{"formula": "Cs2PdO2", "sg": "Immm", "xc": "DD-r²SCANH", "calculated direct gap Eg,dir [eV]": 2.959}
{"formula": "Ru2As3P", "sg": "Pm", "case": "+2.4% biaxial strain in the (001) plane", "xc": "DFT (LDA)", "calculated direct gap Eg,dir [eV]": 0.718}